crystal	space group	system	method	remark	result
BeSnSb2	-	(110)-oriented film, ca. 11 Å thick, in the ordered crystal's own setting, outermost Sb sites occupied by P	PBEsol	-	electron affinity 4.77 eV
ScHf2Co4Si4	C2/m, #12	Nb incorporated on the Hf sublattice, site fraction 1/6	PET-OMAD-S (machine-learned potential)	-	substitution energy 0.42 eV
PdIn	Pm-3m, #221	Ti incorporated on the In sublattice, with 25% titanium	rev-vdW-DF2	-	density of states within about 0.4 eV of the Fermi level 0.873 states/eV per atom; net spin moment of the cell 0.001 μB; largest spin moment on one atom 0.001 μB
RbTlS5	Cm, #8	Te incorporated on the S sublattice (site 3 of 3), site fraction 1/20	optPBE-vdW	doubtful: it includes the strain energy of another functional's geometry	substitution energy 0.34 eV
Ba4Mg4SiGe3	Pm	-	MACE-MPA-0 (machine-learned potential)	-	shear modulus (Hill average) 17.87 GPa; Young's modulus (Hill average) 45.67 GPa; highest zone-centre vibration of the computed cell 236.5 cm⁻¹; energy of mixing from BaMgSi and BaMgGe in the Pnma structure -0.895 meV/atom; Poisson's ratio (Hill average) 0.278; longitudinal speed of sound in a polycrystal 3.682 km/s
K5AuI4	I4/mmm, #139	-	PBEsol	-	energy of formation -1.30 eV per atom
WMo2Si6 (001) surface	Fmmm, #69	20.3 Å thin film	r²SCAN	-	density of states within about 0.2 eV of the Fermi level 0.238 states/eV per atom
PtBiSb (001) surface	P213, #198	13.2 Å thin film	r²SCAN	-	mean distance to the nearest neighbour 2.677 Å; distance between the film's outermost nuclei 11.49 Å; shortest distance between two atoms 2.617 Å
W5Mo4	C2/m	(100) surface, 9.4 Å film	r²SCAN	-	mean distance to the nearest neighbour 2.641 Å; distance between the film's outermost nuclei 7.590 Å; shortest distance between two atoms 2.594 Å
Zr2NiZn3 (10-10) surface	P63/mmc, #194	8.8 Å thin film	PBEsol	-	density of states within about 0.2 eV of the Fermi level 0.930 states/eV per atom; spin polarisation near the Fermi level 1.65 %; largest spin moment on one atom 0.381 μB
V8Ni	I4/mmm, #139	neutral O interstitial defect, supercell size: 27 atoms, chemical potential limit: V-rich	r2SCAN-L	doubtful: it includes the strain energy of another functional's geometry	defect formation energy -3.54 eV
Ca6Sn2NF	Fm-3m, #225	-	HSE06	-	median energy of the optical transitions 2.986 eV
NaCl-type indium(III) arsenide	-	Si incorporated on the In sublattice, site fraction 1/16	r²SCAN	-	lattice constant a 5.665 Å; mean distance from the doped site to its 6 nearest neighbours 2.590 Å; change in volume per atom -1.095 %
Co4Pd3	P3m1, #156	-	PBEsol	-	elastic constant C13 135.7 GPa; elastic constant C33 379.4 GPa; elastic constant C44 69.93 GPa; largest spin moment on one atom 1.975 μB; Poisson's ratio (Hill average) 0.321
CoSi4	I4/mmm, #139	Pd incorporated on the Co sublattice, site fraction 1/5	AM05	-	density of states within about 0.4 eV of the Fermi level 0.281 states/eV per atom
ZrTiMoPd	F-43m, #216	neutral vacant Ti site, 32-atom simulation cell	HSE06	-	density of states within about 0.4 eV of the Fermi level 0.480 states/eV per atom
Ca2PtPd	Fm-3m	(110) surface, 9.7 Å film	PBEsol	doubtful	density of states within about 0.2 eV of the Fermi level 0.355 states/eV per atom
Cs2BrClF12	R-3	-	TASK	-	computed band gap 4.20 eV
In3Ga2As2Sb3	R3m, #160	N incorporated on the As sublattice (next to 4 In), site fraction 1/8	PBEsol	-	substitution energy 1.58 eV
Ta3Au	P4/mmm	(110) surface, 9.5 Å film	HSE03	-	work function 4.67 eV
V2Pd5 (100) surface	C2/c, #15	12.1 Å thin film	HISS	-	computed band gap 0.00 eV
ScGe	P21/m	-	PBEsol	-	elastic Debye temperature 432.4 K
4H-niobium diselenide	P-6m2, #187	-	MN15-L	-	density of states within about 0.4 eV of the Fermi level 0.726 states/eV per atom
Zr3SSe4Te	P3m1, #156	I incorporated on the S sublattice, site fraction 1/4	vdW-DF2	doubtful: it includes the strain energy of another functional's geometry	substitution energy 1.13 eV